First-principles data

According to DFT-PBE, CrIr3 in Pm-3m has a shear modulus of 217 GPa and an elastic modulus (E) of 528 GPa.
According to DFT-PBE, Cu3Au-type TaIr3 has a shear modulus of 212.4 GPa and an elastic modulus (E) of 523 GPa.